Simulation summary

compound	case	theory	remark	enthalpy at 298 K with respect to the infinitely separated reactants [kJ mol⁻¹]
MoF₆···cyclo[NHSiH₂NHSiH₂] reactant complex leading to Mo(NHSiH₂NHSiH₂F)F₅ in the gas phase	singlet; second reactant: a molecular model of a silazane ring of two Si; surface modeled: silicon nitride	PW6B95-D3(BJ)//ωB97X-D3(BJ)	not checked against measurements; a structure keeps a stray imaginary mode	-39.1